DFT results

Q: What does r2SCAN give for LaCeSbO2 (I4mm)?
A: The minimum Ce–O interatomic distance is 2.32 Å, the minimum La–O interatomic distance is 2.39 Å and the minimum Ce–Sb interatomic distance is 3.53 Å.

Task: estimate the r²SCAN+rVV10 result for Fe(SCN)2 (C2/m).
Answer: energy above hull (E_hull) 365 meV per atom, atomization energy per atom 5.05 eV per atom and density 2.49 g/cm3

Q: What does r2SCAN give for Li2ZrSnSe4 (P2/m)?
A: The Drude plasma energy ħΩ_p is 1.02 eV, the root-mean-square Fermi velocity is 2.79 ×10⁵ m/s, the interconnect figure of merit ρλ is 141 ×10⁻¹⁶ Ω m², the smallest intraband plasma frequency is 0.54 eV, the plasma frequency along the direction where it is highest is 1.20 eV and the ρλ product along the best axis is 97.2 ×10⁻¹⁶ Ω m².

Task: estimate the r²SCAN+rVV10 result for ordered ScI1.5Br0.5 (C2/m).
Answer: energy above hull (E_hull) 6 meV per atom, atomization energy per atom 3.80 eV per atom, density 4.72 g/cm3 and ΔHf (incl. SOC) -1.409 eV per atom

Q: What does r²SCAN+rVV10 give for VTeSe4 (C2/m)?
A: The V 3d orbital occupancy per atom is 3.7, the normalized first moment of the occupied V 3d projected density of states about EF is -1.91 eV, the Te 5s orbital occupancy per atom is 1.9, the normalized first moment of the occupied Te 5s projected density of states about EF is -12.04 eV, the Te 5p orbital occupancy per atom is 3.2 and the Se 4p orbital occupancy per atom is 4.4.

Task: estimate the r2SCAN result for ordered Mg2In2.5Al0.5 (P4/mmm).
Answer: spectral width of the indefinite-permittivity range 0.00 eV and average interband dielectric loss factor ε″ over the 800–2500 nm band 39

Q: What does r2SCAN give for BaPd2In2Ga (P4/mmm)?
A: The Vzz(Ba) is -2.68 ×10²¹ V/m², the η of the EFG at Ba is 0.00, the magnitude of e²qQ/h at the Ba site is 15.3 MHz, the highest Ba NQR frequency is 7.63 MHz, the Vzz(Pd) is -0.90 ×10²¹ V/m² and the η of the EFG at Pd is 0.09.

Q: What does r²SCAN+rVV10 give for Sr2GaSnAs (P21/m)?
A: The interband imaginary permittivity ε″ at 0.5 eV is 0.03, the interband imaginary permittivity ε″ at 0.75 eV is 3.7, the interband imaginary permittivity ε″ at 1 eV is 12, the interband imaginary permittivity ε″ at 1.25 eV is 15, the interband imaginary permittivity ε″ at 1.5 eV is 13 and the interband imaginary permittivity ε″ at 2 eV is 9.7.

Q: What does r2SCAN give for Hf4BN3 (Pm-3m)?
A: The Drude plasma energy ħΩ_p is 5.72 eV, the root-mean-square Fermi velocity is 7.66 ×10⁵ m/s and the interconnect figure of merit ρλ is 12.0 ×10⁻¹⁶ Ω m².

Task: estimate the r2SCAN result for V4GaAl (Cmmm).
Answer: volume per atom 14 A^3/atom

Task: estimate the r2SCAN result for scheelite-type KReO4.
Answer: energy spacing of the two uppermost valence bands 0.00 eV

Task: estimate the r²SCAN+rVV10 result for Cu2Au2Se7 (P-1).
Answer: density-of-states mass of conduction electrons 1.1 mₑ, effective density of states at the conduction band edge at room temperature 3e+19 cm⁻³, energy distance from the lowest conduction band to the next 0.26 eV, hole effective mass 0.87 mₑ, hole density-of-states effective mass 1.9 mₑ and 300 K effective density of valence-band states NV 6.4e+19 cm⁻³

Task: estimate the r²SCAN+SOC result for KTlCaCl6 (P-31c).
Answer: spin splitting of the valence band 0.00 meV, linear-in-k valence-band spin-splitting parameter 0.00 eV Å, spin splitting of the conduction band 0.00 meV and k-linear conduction-band spin-splitting coefficient 0.00 eV Å

Q: What does r2SCAN give for La2Rh5Cu5 (Pmmm)?
A: The interband imaginary permittivity ε″ at 3 eV is 13 and the interband imaginary permittivity ε″ at 5 eV is 6.4.

Task: estimate the r2SCAN result for CaLaCuZn (F-43m).
Answer: La 5d orbital occupancy per atom 3.1, normalized first moment of the occupied La 5d projected density of states about EF -1.55 eV, La 4f orbital occupancy per atom 0.1, normalized first moment of the occupied La 4f projected density of states about EF -1.12 eV, Cu 3d orbital occupancy per atom 9.8 and normalized first moment of the occupied Cu 3d projected density of states about EF -2.74 eV

Q: What does r²SCAN+rVV10 give for K4CeSm3S8 (R-3m)?
A: The splitting between the top valence band and the next same-spin band is 1.99 eV and the separation of the valence-band edges of the two spin channels is 1.97 eV.